DFT results

crystal	space group	case	functional	remark	electron affinity [eV]	lab value
γ-CuI	F-43m	(110) surface, 14.7 Å film	DFT (PBEsol)	-	3.21	CuI (F-43m): electron affinity = 3 eV
CuPt-ordered InAlP2	R3m	(11-20) surface, 8.1 Å film	HSE06 hybrid DFT	-	3.78	-
ScGe2SbS5	P3m1	sheet, 1 layer	r2SCAN meta-GGA	doubtful	5.57	-
2H-SiC	P63mc	(10-10) surface, 5.4 Å film, hydrogen-capped	HSE06@PBE	-	1.21	-